B4Fe5Y2 in #69 by r2SCAN -> logarithmic volume derivative of the magnetic moment 1.63, modulus of hydrostatic compression 160 GPa
VCrC2 in R-3m by r2SCAN -> logarithmic volume derivative of the magnetic moment 1.44, modulus of hydrostatic compression 282 GPa
AlGaMnSe4 in #82 by r²SCAN+rVV10 -> logarithmic volume derivative of the magnetic moment 0.06, modulus of hydrostatic compression 41.7 GPa
Ni9SbV2 in #123 by r2SCAN -> logarithmic volume derivative of the magnetic moment 4.27, modulus of hydrostatic compression 210 GPa
ordered Zr0.5Ti0.5Cr2 in #164 by r2SCAN -> logarithmic volume derivative of the magnetic moment 8.36, modulus of hydrostatic compression 120 GPa
Fe2PtRh5 in #139 by r2SCAN -> logarithmic volume derivative of the magnetic moment 0.51, modulus of hydrostatic compression 246 GPa
Ba4SnBi in I41/amd by r2SCAN -> logarithmic volume derivative of the magnetic moment 0.17, modulus of hydrostatic compression 22.2 GPa
Ti5B2Te in I4/mcm by r2SCAN -> logarithmic volume derivative of the magnetic moment -0.89, modulus of hydrostatic compression 144 GPa
CFe2Ge2La2 in #12 by r2SCAN -> logarithmic volume derivative of the magnetic moment 0.99, modulus of hydrostatic compression 77.7 GPa
Ti2IrAuAl2 in P-6m2 by r2SCAN -> logarithmic volume derivative of the magnetic moment 2.05, modulus of hydrostatic compression 155 GPa
MnS3Y in #62 by r2SCAN -> logarithmic volume derivative of the magnetic moment 0.30, modulus of hydrostatic compression 83.2 GPa
V7Sn in I4/mmm by r2SCAN -> logarithmic volume derivative of the magnetic moment 5.48, modulus of hydrostatic compression 142 GPa
CuMoPt6 in #123 by r2SCAN -> logarithmic volume derivative of the magnetic moment 4.82, modulus of hydrostatic compression 263 GPa
Sr6AgN in C2/m by r²SCAN+rVV10 -> logarithmic volume derivative of the magnetic moment 0.04, modulus of hydrostatic compression 18.1 GPa
Ti5Co6Al in Immm by r2SCAN -> logarithmic volume derivative of the magnetic moment 1.91, modulus of hydrostatic compression 166 GPa
CaC2-type gadolinium dicarbide by r2SCAN -> logarithmic volume derivative of the magnetic moment 0.03, modulus of hydrostatic compression 108 GPa
Fe2Ga2S5 in P63/mmc by r²SCAN+rVV10 -> logarithmic volume derivative of the magnetic moment 0.17, modulus of hydrostatic compression 45.1 GPa
ordered V3Ge0.5Si0.5 in #200 by r2SCAN -> logarithmic volume derivative of the magnetic moment 0.49, modulus of hydrostatic compression 201 GPa
Zn3Fe2(SeO3)6 in P21/c by r²SCAN+U -> logarithmic volume derivative of the magnetic moment -0.01, modulus of hydrostatic compression 51.9 GPa
CoCu6F12 in #2 by r²SCAN+U -> logarithmic volume derivative of the magnetic moment 0.06, modulus of hydrostatic compression 75.3 GPa
GeNi3V2 in #194 by r2SCAN -> logarithmic volume derivative of the magnetic moment 1.22, modulus of hydrostatic compression 197 GPa
Ba3Zn in #63 by r²SCAN+rVV10 -> logarithmic volume derivative of the magnetic moment 0.29, modulus of hydrostatic compression 10.7 GPa
lithium nickel fluorosulfate (LiNi(SO4)F) in #2 by r²SCAN+U -> logarithmic volume derivative of the magnetic moment 0.00, modulus of hydrostatic compression 69.7 GPa
Mn4MoV in #5 by r2SCAN -> logarithmic volume derivative of the magnetic moment 2.01, modulus of hydrostatic compression 95.3 GPa